Simulation summary

Ba4SnSb (I4mm, #107) | r²SCAN, for the best-conducting or the mean polarisation (remark: above a zero of ε1 at 0.54 eV that is too damped to count) | first plasmon energy E_p (best-conducting or mean polarisation): 8.73 eV
Pt5B2 (C2/c) | r²SCAN, for the best-conducting or the mean polarisation (remark: above a zero of ε1 at 2.59 eV that is too damped to count) | first plasmon energy E_p (best-conducting or mean polarisation): 21.82 eV
Sr3Pd2Au3 (Cmcm, #63) | r²SCAN, for the best-conducting or the mean polarisation (remark: above a zero of ε1 at 2.06 eV that is too damped to count) | first plasmon energy E_p (best-conducting or mean polarisation): 8.44 eV
Sc2Zr3N4 (P-3m1, #164), wavelength: 633, thickness: 10 | PBEsol, for the best-conducting or the mean polarisation (remark: above a zero of ε1 at 0.28 eV that is too damped to count) | first plasmon energy E_p (best-conducting or mean polarisation): 14.14 eV
Ti3Mn2In (P4/mmm) | r²SCAN, for the best-conducting or the mean polarisation (remark: above a zero of ε1 at 0.42 eV that is too damped to count) | first plasmon energy E_p (best-conducting or mean polarisation): 14.69 eV
Hf2S (Pnnm) | r²SCAN, for the best-conducting or the mean polarisation (remark: above a zero of ε1 at 1.42 eV that is too damped to count) | first plasmon energy E_p (best-conducting or mean polarisation): 20.53 eV
Zr2PtSi2 (Immm, #71) | r²SCAN, for the best-conducting or the mean polarisation (remark: above a zero of ε1 at 2.20 eV that is too damped to count) | first plasmon energy E_p (best-conducting or mean polarisation): 18.54 eV
Sr3Ta4O12 (Im-3m, #229) | r²SCAN, for the best-conducting or the mean polarisation | first plasmon energy E_p (best-conducting or mean polarisation): 1.96 eV
NbNiAs2 (Pnma) | r²SCAN, for the best-conducting or the mean polarisation (remark: above a zero of ε1 at 0.42 eV that is too damped to count) | first plasmon energy E_p (best-conducting or mean polarisation): 20.98 eV
Ho5NiPb3 (P63/mcm, #193), wavelength: 300, thickness: 10 | PBEsol, for the best-conducting or the mean polarisation (remark: above a zero of ε1 at 0.92 eV that is too damped to count) | first plasmon energy E_p (best-conducting or mean polarisation): 13.30 eV
La10Sn4O3 (I4/mmm, #139) | r²SCAN+rVV10, for the best-conducting or the mean polarisation (remark: above a zero of ε1 at 1.27 eV that is too damped to count) | first plasmon energy E_p (best-conducting or mean polarisation): 8.84 eV
C14 ZrAl2 (P63/mmc) | r²SCAN, for the best-conducting or the mean polarisation (remark: above a zero of ε1 at 0.59 eV that is too damped to count) | first plasmon energy E_p (best-conducting or mean polarisation): 16.49 eV
Ta5S2 (I4/mmm) | r²SCAN, for the best-conducting or the mean polarisation (remark: above a zero of ε1 at 2.81 eV that is too damped to count) | first plasmon energy E_p (best-conducting or mean polarisation): 22.64 eV
Ti2Nb8Mo (C2/m, #12) | r²SCAN, for the best-conducting or the mean polarisation (remark: above a zero of ε1 at 3.59 eV that is too damped to count) | first plasmon energy E_p (best-conducting or mean polarisation): 10.55 eV
Fe2CrAl (Fm-3m) | r²SCAN, for the best-conducting or the mean polarisation (remark: above a zero of ε1 at 1.37 eV that is too damped to count) | first plasmon energy E_p (best-conducting or mean polarisation): 18.20 eV
ZrTa5C5 (C2/m, #12) | r²SCAN, for the best-conducting or the mean polarisation (remark: above a zero of ε1 at 1.66 eV that is too damped to count) | first plasmon energy E_p (best-conducting or mean polarisation): 23.08 eV
YCI (C2/m) | r²SCAN, for the best-conducting or the mean polarisation | first plasmon energy E_p (best-conducting or mean polarisation): 2.31 eV
Li2PdIn (F-43m, #216) | r²SCAN, for the best-conducting or the mean polarisation (remark: above a zero of ε1 at 4.12 eV that is too damped to count) | first plasmon energy E_p (best-conducting or mean polarisation): 7.04 eV
Hf2Si (dihafnium silicide) (I4/mcm, #140) | r²SCAN, for the best-conducting or the mean polarisation (remark: above a zero of ε1 at 2.21 eV that is too damped to count) | first plasmon energy E_p (best-conducting or mean polarisation): 18.76 eV
NiAs-type scandium monotelluride, wavelength: 555, thickness: 200 | PBEsol, for the best-conducting or the mean polarisation (remark: above a zero of ε1 at 1.34 eV that is too damped to count) | first plasmon energy E_p (best-conducting or mean polarisation): 16.32 eV
Mg3TiNi2 (Fd-3m, #227) | r²SCAN, for the best-conducting or the mean polarisation (remark: above a zero of ε1 at 0.51 eV that is too damped to count) | first plasmon energy E_p (best-conducting or mean polarisation): 12.99 eV
Nd2IrAg (P21/m, #11), wavelength: 300, thickness: 10 | r²SCAN, for the best-conducting or the mean polarisation (remark: above a zero of ε1 at 1.61 eV that is too damped to count) | first plasmon energy E_p (best-conducting or mean polarisation): 11.92 eV
HfWSi (Pnma, #62) | r²SCAN, for the best-conducting or the mean polarisation (remark: above a zero of ε1 at 1.46 eV that is too damped to count) | first plasmon energy E_p (best-conducting or mean polarisation): 20.88 eV
Mn2Fe3Pb (I41/amd, #141) | r²SCAN, for the best-conducting or the mean polarisation (remark: above a zero of ε1 at 3.36 eV that is too damped to count) | first plasmon energy E_p (best-conducting or mean polarisation): 14.79 eV
Pt2InGa (Pmmn) | r²SCAN, for the best-conducting or the mean polarisation (remark: above a zero of ε1 at 9.46 eV that is too damped to count) | first plasmon energy E_p (best-conducting or mean polarisation): 13.17 eV
ScReAl (Imma, #74) | r²SCAN, for the best-conducting or the mean polarisation (remark: above a zero of ε1 at 1.50 eV that is too damped to count) | first plasmon energy E_p (best-conducting or mean polarisation): 18.71 eV
Ti4SiN2 (Cmcm, #63) | r²SCAN, for the best-conducting or the mean polarisation (remark: above a zero of ε1 at 2.26 eV that is too damped to count) | first plasmon energy E_p (best-conducting or mean polarisation): 15.93 eV
La4ZnTe3 (Cmmm, #65) | r²SCAN, for the best-conducting or the mean polarisation (remark: above a zero of ε1 at 0.79 eV that is too damped to count) | first plasmon energy E_p (best-conducting or mean polarisation): 10.81 eV
L10 CrPt | r²SCAN, for the best-conducting or the mean polarisation (remark: above a zero of ε1 at 0.68 eV that is too damped to count) | first plasmon energy E_p (best-conducting or mean polarisation): 11.41 eV
BaSrZrNbO6 (F-43m, #216) | r²SCAN, for the best-conducting or the mean polarisation | first plasmon energy E_p (best-conducting or mean polarisation): 1.64 eV
Li8Pr7Ge10 (Cmmm) | r²SCAN, for the best-conducting or the mean polarisation (remark: above a zero of ε1 at 1.00 eV that is too damped to count) | first plasmon energy E_p (best-conducting or mean polarisation): 14.24 eV
ScTaGe (P4/nmm, #129) | r²SCAN+rVV10, for the best-conducting or the mean polarisation (remark: above a zero of ε1 at 1.09 eV that is too damped to count) | first plasmon energy E_p (best-conducting or mean polarisation): 17.85 eV